Calculated properties

Q: What does vdW-DF3-opt1 give for neutral antisite tellurium on the yttrium sublattice (11-fold site) in Y6AlTe2 [No. 189] (27-atom cell)?
A: The N(E) within ~0.4 eV of E_F is 1.059 states/eV per atom.

Task: estimate the mTASK result for MnFe2Al [F-43m].
Answer: N(E) within ~0.4 eV of E_F 0.691 states/eV per atom, spin polarization near the Fermi level 7.51 % and highest spin magnetic moment among all atomic sites 3.695 μ_B

Task: estimate the DFT (LDA) result for AuAg14Bi [Amm2].
Answer: N(E) within ~0.4 eV of E_F 0.299 states/eV per atom

Q: What does DFT-r2SCAN give for a palladium-on-platinum substitution (next to 3 Ge, 5 Pt and 2 Si) in Pt6Ge3Si [No. 12] (1 in 18)?
A: The N(E) within ~0.4 eV of E_F is 0.336 states/eV per atom.

Q: What does DFT (LDA) give for a neutral vacant indium site (site 2 of 3) in Ca2AgIn8 [No. 123] (33-atom cell)?
A: The N(E) within ~0.4 eV of E_F is 0.446 states/eV per atom.

Task: estimate the r²SCAN+SOC result for Zr3TiWSi3 [No. 188].
Answer: N(E) within ~0.4 eV of E_F 0.552 states/eV per atom

Task: estimate the HSE06+D3(BJ) result for P substituting for S (next to 3 Mo) in TaMoSSe3 [P3m1] (1 in 6).
Answer: N(E) within ~0.4 eV of E_F 0.351 states/eV per atom

Task: estimate the HSE06+D3(BJ) result for a phosphorus-on-selenium substitution (site 4 of 4) in Pt5SSe4Te5 [No. 156] (1 in 12).
Answer: N(E) within ~0.4 eV of E_F 0.263 states/eV per atom